Computed values

Formula & Symmetry & Method & E_mix (ref. Cu2ZnSiS4 and Ag2ZnSiS4, both I-4) [meV/atom] \\
\hline
CuAg3Zn2Si2S8 & C2, no. 5 & HSE06 & 3.857 \\